Simulation summary

r2SCAN predicts that the (001) surface plane of Na$_{4}$SnSe$_{4}$ (space group P$\bar{4}$2$_{1}$c) (7.3 Å thick film) has an avg. NN distance r$_{NN}$ of 2.702 Å, a film thickness t from the outermost nuclear positions of 6.441 Å and a shortest interatomic contact of 2.519 Å. r2SCAN predicts that the (110) surface of Zr5C2N3 (space group I4/mmm) (6.9 Å film) has an avg. NN distance r$_{NN}$ of 2.245 Å, a film thickness t from the outermost nuclear positions of 4.761 Å and a shortest interatomic contact of 2.160 Å. r2SCAN predicts that the (001) surface of V8AlGe2 (space group C2/m) (5.6 Å film) has an avg. NN distance r$_{NN}$ of 2.473 Å, a film thickness t from the outermost nuclear positions of 4.879 Å and a shortest interatomic contact of 2.394 Å. r²SCAN+D3(BJ) predicts that a sheet of Lu2SnCl2 (space group P-3m1) (1 layer) has an avg. NN distance r$_{NN}$ of 2.817 Å, a thickness d from the bottommost to the topmost atom of 6.485 Å and a length of lattice vector a of 4.077 Å. rev-vdW-DF2 gives a two-dimensional structure of HfVS$_{2}$Te$_{2}$ (space group P2/m) (2L) an avg. NN distance r$_{NN}$ of 2.547 Å, a thickness d from the bottommost to the topmost atom of 10.31 Å and a mean interlayer distance of 6.430 Å. r2SCAN predicts that the (001) surface of OsAl2 (space group I4/mmm) (16.6 Å film) has an avg. NN distance r$_{NN}$ of 2.597 Å, a film thickness t from the outermost nuclear positions of 15.08 Å and a shortest interatomic contact of 2.579 Å. r2SCAN gives the (010) surface plane of ZnP$_{2}$ (space group Pna2$_{1}$) (7.6 Å thick film) an avg. NN distance r$_{NN}$ of 2.235 Å, a film thickness t from the outermost nuclear positions of 6.656 Å and a shortest interatomic contact of 2.086 Å. r2SCAN gives the (11$\bar{2}$0) surface plane of Sc$_{4}$Pt$_{2}$AuAg (space group R$\bar{3}$m) (4.7 Å thick film) an avg. NN distance r$_{NN}$ of 2.664 Å, a film thickness t from the outermost nuclear positions of 2.372 Å and a shortest interatomic contact of 2.592 Å.